Task: estimate the DFT-r2SCAN result for ZnAlSbTe (space group R3m) (-1% uniaxial strain along [1-100]) (remark: without LO-TO splitting).
Answer: top zone-centre optical mode 323 cm^-1

Q: What does HSE03 give for Ir$_2$Y$_2$Zn (space group Immm)?
A: The density of states within about 0.2 eV of the Fermi energy is 0.429 states/eV per atom.

Task: estimate the PET-MAD-S 1.6 (machine-learned potential) result for AgIn$_3$La$_2$ (space group P3m1) (1.5 GPa).
Answer: lowest zone-center optical phonon frequency (negative if imaginary) 77.54 cm^-1

Q: What does DFT-PBEsol give for CsH$_5$Rb$_4$ (space group R-3m) (remark: doubtful)?
A: The hole eff. mass (directional harmonic avg.) is 0.765 m0.